First-principles data

With r2SCAN+rVV10, we obtain for TiNbS4 in P2/m a calculated band gap of 0.00 eV.

Calculations on ZnGa4Se5 in Cmcm, orthorhombic with HSE06+D3 yield a calculated band gap of 1.48 eV.

Calculations on hafnium lead carbide (Hf2PbC) in R-3m, rhombohedral with r2SCAN meta-GGA yield a calculated band gap of 0.00 eV.

With r2SCAN meta-GGA, we obtain for Cu2MgCr4S8 in R-3m, rhombohedral (remark: without scattering by spins) a lattice thermal conductivity along a at 300 K by the Boltzmann equation in r2SCAN of 2.64 W/(m K), a lattice thermal conductivity along b at 300 K by the Boltzmann equation in r2SCAN of 2.64 W/(m K), a lattice thermal conductivity along c at 300 K by the Boltzmann equation in r2SCAN of 2.82 W/(m K), a mean lattice thermal conductivity with one isotope of each element at 300 K by the Boltzmann equation in r2SCAN of 2.72 W/(m K) and a lattice thermal conductivity in its best direction at 300 K by the Boltzmann equation in r2SCAN of 2.82 W/(m K).

With r2SCAN+rVV10, we obtain for the (001) facet of CsIn5Te8 in P2, monoclinic an ionization potential of 3.19 eV.

Calculations on KBa3Ti2Nb2O12 in P-4m2, tetragonal with r2SCAN meta-GGA yield a density of 5.89 g/cm³, an energy above competing phases of 2 meV/atom, a cohesive energy of 6.36 eV/atom and a states at Fermi level of 0.20 per eV per atom.

With HSEsol, we obtain for AgNiCoO4 in Pna2_1, orthorhombic an energy of formation of -0.90 eV per atom.

With r2SCAN+U, we obtain for CuBe2CoO4 in P-3m1, trigonal a calculated least direct gap of 2.87 eV.

With r2SCAN meta-GGA, we obtain for V2CrMnSi in R3m, rhombohedral a largest atomic moment of 2.41 μB, a magnetisation of 0.00 T and a lead of parallel spins over the best other order of -104 meV per magnetic atom.

Calculations on Na3Li2SrNbNiAs4 in P1 with r2SCAN+rVV10 yield an energy of formation of -0.75 eV per atom.

With GGA-PBEsol, we obtain for PdAuTlPb in P3m1, trigonal a density of 13.11 g/cm³, an energy above competing phases of 38 meV/atom and a states at Fermi level of 0.50 per eV per atom.

With r2SCAN+rVV10, we obtain for the (112) surface of PbS2 in C2/c a surface energy of 0.41 J/m².

With r2SCAN meta-GGA, we obtain for TlAlSiO4 in Pnma, orthorhombic a calculated least direct gap of 3.99 eV.

With r2SCAN meta-GGA, we obtain for the (105) facet of NdNi2Sb2 in I4/mmm, tetragonal (nonmagnetic calculation) a work function of 3.55 eV.

Calculations on SnGeTeS in R3m, rhombohedral (temperature: 300) with r2SCAN+rVV10 yield a lattice thermal conductivity along c at 300 K by the Boltzmann equation in r2SCAN of 1.16 W/(m K).

With HSE06 hybrid DFT, we obtain for Ag3Sn2Ge3P6 in I-43m a calculated least direct gap of 0.53 eV.

Calculations on the (20-25) facet of Li4Ga2Al in R-3m, rhombohedral with r2SCAN meta-GGA yield a surface energy of 0.62 J/m².

With r2SCAN meta-GGA, we obtain for Zn2Si2As3P in C2, monoclinic a density of 4.42 g/cm³, an energy above competing phases of 3 meV/atom and a cohesive energy of 3.33 eV/atom.

With r2SCAN+rVV10, we obtain for Ag4Sn in R-3m, rhombohedral a net moment of 0.00 μB per atom.

With HSE06, on the structure from r2SCAN+U, of the electrons alone, at long wavelengths, we obtain for Cr4Ti5GeO18 in P-1, triclinic a birefringence of 0.150 and a refractive index of 2.297.

With r2SCAN meta-GGA, we obtain for the (001) facet of CaTm5MgS8 in Cmc2_1, orthorhombic a surface energy of 0.67 J/m².

With r2SCAN+U, we obtain for YNi4In3O14 in R-3m (temperature: 300) a lattice thermal conductivity along c at 300 K by the Boltzmann equation in r2SCAN+U of 5.12 W/(m K).

With r2SCAN+U, we obtain for WMoO6 in Fm-3m, cubic a calculated band gap of 0.68 eV.

Calculations on CsCuTe in P6_3/mmc, hexagonal with r2SCAN+rVV10 yield a density of 5.45 g/cm³, an energy above competing phases of 45 meV/atom and a cohesive energy of 3.15 eV/atom.

With r2SCAN+rVV10, we obtain for ScBr2F in Immm, orthorhombic (temperature: 300) a lattice thermal conductivity in r2SCAN with dispersion forces at 300 K in the best direction of 9.4 W/(m K), a mean lattice thermal conductivity with one isotope of each element at 300 K by the Boltzmann equation in r2SCAN of 6.20 W/(m K), a share of the heat-carrying phonons' scattering that is by four-phonon collisions at 300 K by the Boltzmann equation in r2SCAN of 19.0 %, a free path beyond which half of the heat is carried at 300 K by the Boltzmann equation in r2SCAN of 14.3 nm, a lattice thermal conductivity along a at 300 K by the Boltzmann equation in r2SCAN of 8.29 W/(m K) and a lattice thermal conductivity along b at 300 K by the Boltzmann equation in r2SCAN of 9.37 W/(m K).

Calculations on Ni2ScIn2SnO8 in C2/m, monoclinic (double counting: following, bands: r2scan, kelvin: 600, wavelength: 5000) with r2SCAN+DMFT at 600 K with no U on the anions, paramagnetic, from the conductivity under 0.5 eV yield a plasma energy of the conductivity under 0.5 eV by DMFT of 2.43 eV.

With GGA-PBEsol, we obtain for ZrZn3 in P6_3/mmc, hexagonal an energy of formation of -0.31 eV per atom.

Calculations on gamma-tellurium dioxide with r2SCAN meta-GGA yield a net moment of 0.00 μB per atom.

Calculations on the (111) facet of Fe2NiPt in P4/mmm, tetragonal with r2SCAN meta-GGA yield a work function of 4.87 eV.

Calculations on AgHgZnInSeS3 in P222_1, orthorhombic with r2SCAN meta-GGA yield a volume of 24.3 Å³ per atom.

Calculations on La3AsO3 in C2/m, monoclinic (temperature: 300, mass of: As, mass: 209.0) with Boltzmann equation in PET-MAD, on a structure that the potential relaxed and DFT didn't, with As's mass set to 209 yield a mean lattice thermal conductivity at 300 K by the Boltzmann equation in a learned potential, with one element's mass changed of 3.69 W/(m K), a lattice thermal conductivity in its best direction at 300 K by the Boltzmann equation in a learned potential, with one element's mass changed of 5.90 W/(m K), a lattice thermal conductivity in its worst direction at 300 K by the Boltzmann equation in a learned potential, with one element's mass changed of 2.19 W/(m K), a ratio of the best direction's lattice thermal conductivity to the worst's at 300 K by the Boltzmann equation in a learned potential, with one element's mass changed of 2.70, a mean lattice thermal conductivity with one isotope of each element at 300 K by the Boltzmann equation in a learned potential, with one element's mass changed of 3.69 W/(m K) and a mean width of the phonons, as a share of their frequency, at 300 K by the Boltzmann equation in a learned potential, with one element's mass changed of 2.19 %.

With r2SCAN meta-GGA, we obtain for MgAlB4 in Immm a density of 2.96 g/cm³, an energy above competing phases of 29 meV/atom, a cohesive energy of 5.16 eV/atom and a states at Fermi level of 0.12 per eV per atom.